Computed values

1. bare Ru(0001), band of the antisymmetric Ru-B stretch of B bonded to three Ru (mixed with the antisymmetric stretch of H bonded to B and Ru; the higher in wavenumber of 2 such; one mode per cell) at the reacting site after the step BH3 → BH2* + H*, 1.0 nm² cell: rev-vdW-DF2 (remark: not checked against measurements; the product may have lower forms) IR band intensity per simulation cell (electric field along the surface normal) 0.0 km/mol
2. amorphous SiO2 with 4.1 OH per nm², band of the C-C stretch of CH3 bonded to C (mixed with the N-C stretch of CH3 bonded to N; the higher in wavenumber of 2 such; one mode per cell) at the reacting site before the step (O)2Hf(NEtMe)2* + H2O → (O)2Hf(NEtMe)(OH)* + HNEtMe (earlier: Hf(NEtMe)4 binds at O-H and loses NEtMe as HNEtMe, then the grafted group loses NEtMe as HNEtMe to another O-H), 1.5 nm² cell: DFT-PBEsol (remark: not checked against measurements; one small patch, and a learned potential made the glass) IR band intensity per simulation cell (electric field along the surface normal) 220 km/mol
3. hydroxylated monoclinic HfO2(001), with 7.6 bridging OH per nm², band of the bend of OH bonded to two Hf (the highest in wavenumber of 5 such; one mode per cell) at the reacting site after the step O-H* + (O)2HfCl2* → (O)3HfCl* + HCl (earlier: HfCl4 binds at O-H and loses Cl as HCl, then the grafted group loses Cl as HCl to another O-H; one surface proton had also moved), 1.1 nm² cell: rev-vdW-DF2 (remark: not checked against measurements; the product may have lower forms) IR band intensity per simulation cell (electric field along the surface normal) 0.0 km/mol
4. silicon (100)-(2×1) surface with one NH2 group and one hydrogen atom per dimer and the groups lined up on one side of the row, band of the bend of SiH bonded to three Si (2 modes per cell) at the reacting site after the step N-H* + Hf(NEtMe)4 → N-Hf(NEtMe)3* + HNEtMe, 1.2 nm² cell: r²SCAN+rVV10 (remark: not checked against measurements; the product may have lower forms) IR band intensity per simulation cell (electric field along the surface normal) 0.7 km/mol
5. β-Si3N4(0001) with 6.0 NH2/nm² and 6.0 NH/nm², band of the symmetric N-H stretch of weakly hydrogen-bonded NH2 bonded to Si (one mode per cell) at the reacting site before the step N-H* + SiCl4 → N-SiCl3* + HCl, 1.5 nm² cell: DFT-PBEsol (remark: not checked against measurements; rough, from few k-points) IIR per cell (in-plane, x + y) 230 km/mol
6. H-terminated Ge(111) (one H per surface Ge atom), band of the Ge-H stretch of GeH bonded to three Ge (4 modes per cell) at the reacting site after the step Ge-H* + Hf(NMe2)4 → Ge-Hf(NMe2)3* + HNMe2, 1.2 nm² cell: DFT-PBEsol (remark: not checked against measurements; the product may have lower forms) IR band intensity per simulation cell (electric field along the surface normal) 75 km/mol
7. a-InGaZnO4 (6.9 OH/nm²), band of the bend of OH bonded to two Zn (the lower in wavenumber of 2 such; one mode per cell) at the reacting site before the step O-H* + O-ZnEt* → (O)2Zn* + C2H6 (earlier: ZnEt2 binds at O-H and loses Et as C2H6), 1.2 nm² cell: r²SCAN+rVV10 (remark: not checked against measurements; one small patch, and a learned potential made the glass; less sure, as it couples to atoms that were held) IR band intensity per simulation cell (electric field along the surface normal) 0.0 km/mol
8. bare (111)-oriented Ir, band of the antisymmetric C-H stretch of CH2 bonded to C and Zn (mixed with the antisymmetric C-H stretch of CH3 bonded to C; one mode per cell) at the reacting site after the step ZnEt2 → ZnEt* + Et*, 1.0 nm² cell: rev-vdW-DF2 (remark: not checked against measurements; the product may have lower forms) IR band intensity per simulation cell (electric field along the surface normal) 0.2 km/mol
9. bare (110)-oriented Ta, band of the bend of CH bonded to two C and two Ta (mixed with the C-C stretch of CH bonded to two C and two Ta; the 6th highest in wavenumber of 9 such; 3 modes per cell) at the reacting site after the step RuCp2 → Ru(C5H5)* + C5H5*, 1.2 nm² cell: DFT-PBEsol (remark: not checked against measurements; the product may have lower forms) IR band intensity per simulation cell (electric field along the surface normal) 1.7 km/mol
10. AlN(10-10) with 1 ML OH atop surface Al and 1 ML H atop surface N (one per site), band of the bend of OH bonded to Al (mixed with the Al-O stretch of OH bonded to Al; one mode per cell) at the reacting site after the step O-H* + Hf(NMe2)4 → O-Hf(NMe2)3* + HNMe2, 0.9 nm² cell: DFT-PBEsol (remark: not checked against measurements; the product may have lower forms) IR band intensity per simulation cell (electric field along the surface normal) 16 km/mol
11. surface-hydroxylated α-Al2O3(0001) with bridge-bonded OH at an areal density of 15.3 nm⁻², band of the symmetric Si-O stretch of O bonded to C and Si (mixed with the skeletal bend at Si bonded to C and three O; the higher in wavenumber of 2 such; one mode per cell) at the reacting site after the step O-H* + SiPh(OMe)3 → O-SiPh(OMe)2* + MeOH, 1.4 nm² cell: DFT-PBEsol (remark: not checked against measurements; the product may have lower forms; rough, from few k-points) IIR per cell (in-plane, x + y) 160 km/mol
12. bare h-La2O3(0001), band of the rock of CH3 bonded to N (mixed with the skeletal bend at N bonded to two C and two La; the 4th highest in wavenumber of 4 such; one mode per cell) at the reacting site after the step SiMe3(NMe2) → SiMe3* + NMe2*, 1.2 nm² cell: rev-vdW-DF2 (remark: not checked against measurements; the product may have lower forms) IR band intensity per simulation cell (electric field along the surface normal) 1.7 km/mol